crystal, space group, case, method, remark, result
GaInO4Zn, "P2/m, monoclinic", "(N_O + N_O) complex, cations ordered, energetically most favourable configuration at each charge", r2SCAN, the supercell may bias an open shell's anisotropy; not checked against measurements, "slope of defect formation energy vs. (001) biaxial tensile strain, charge state -1, Fermi level at VBM -67 meV/%; strain sensitivity of the charged-state formation energy at the VBM, q = -1, uniaxial tensile stress along [100], signed per unit tensile strain -10 meV/%"
β-Si3N4, P63/m, "interstitial N, in its lowest form at each charge", DD-r2SCAN, the supercell may bias an open shell's anisotropy; not checked against measurements, "rate of change of formation energy with (001) in-plane biaxial tensile strain at charge 0 -436 meV/%; dE_f/dε for uniaxial stress ∥ [100] (ε > 0 in tension, q = 0, min. over orientations) -210 meV/%; strain sensitivity of the defect formation energy under [100] uniaxial tensile stress, signed maximum over orientations (q = 0) -21 meV/%"
rutile SnO2, P42/mnm, "Ga on Sn's site, in its lowest form at each charge", HSE06, the supercell may bias an open shell's anisotropy; not checked against measurements, "slope of defect formation energy vs. (001) biaxial tensile strain, charge state +1, Fermi level at VBM 12 meV/%; strain sensitivity of the charged-state formation energy at the VBM, q = +1, uniaxial tensile stress along [100], signed per unit tensile strain 2 meV/%"
monoclinic Ga2O3, -, "(Ge_Ga + O_i) complex, ground-state structure at each charge state q", DD-r2SCAN, the pair may not be bound; the supercell may bias an open shell's anisotropy; not checked against measurements, "slope of defect formation energy vs. (001) biaxial tensile strain, charge state +2, Fermi level at VBM -128 meV/%; strain sensitivity of the charged-state formation energy at the VBM, q = +2, uniaxial tensile stress along [100], signed per unit tensile strain -17 meV/%"
alpha-Al2O3, R-3c, "N on O's site next to N on O's site, in its lowest form at each charge", DD-r2SCAN, the supercell may bias an open shell's anisotropy; not checked against measurements, "slope of defect formation energy vs. (001) biaxial tensile strain, charge state +2, Fermi level at VBM -103 meV/%; dE_f/dε for uniaxial stress ∥ [100] (ε > 0 in tension, q = +2, EF = E_VBM, min. over orientations) -68 meV/%; maximum strain derivative of the defect formation energy over orientations, uniaxial tension along [100], charge state +2, Fermi level at the VBM -19 meV/%"
monoclinic HfO2, P21/c, "vacancy of O next to interstitial H, in its lowest form at each charge", DD-r2SCAN, the supercell may bias an open shell's anisotropy; not checked against measurements, "slope of defect formation energy vs. (001) biaxial tensile strain, charge state -2, Fermi level at VBM -138 meV/%; strain sensitivity of the charged-state formation energy at the VBM, q = -2, uniaxial tensile stress along [100], signed per unit tensile strain -124 meV/%"
cubic O3Y2, -, "N_O, ground-state structure at each charge state q", HSE06, the supercell may bias an open shell's anisotropy; not checked against measurements, "minimum dE_f/dε over defect orientations for biaxial tensile strain in the (001) plane, q = +2, EF at the VBM -118 meV/%; largest (most positive) strain derivative of the formation energy among defect orientations, (001) biaxial tension, charge state +2, Fermi level at the valence band maximum 59 meV/%; dE_f/dε for uniaxial stress ∥ [110] (ε > 0 in tension, q = +2, EF = E_VBM, min. over orientations) -57 meV/%; maximum strain derivative of the defect formation energy over orientations, uniaxial tension along [110], charge state +2, Fermi level at the VBM 52 meV/%"
alpha-quartz O2Si, "P3221, trigonal", "(N_O + H_i) complex, ground-state structure at each charge state q", DD-r2SCAN, the supercell may bias an open shell's anisotropy; not checked against measurements, "slope of defect formation energy vs. (001) biaxial tensile strain, charge state +1, Fermi level at VBM 2 meV/%; dE_f/dε for uniaxial stress ∥ [100] (ε > 0 in tension, q = +1, EF = E_VBM, min. over orientations) -12 meV/%; maximum strain derivative of the defect formation energy over orientations, uniaxial tension along [100], charge state +1, Fermi level at the VBM 14 meV/%"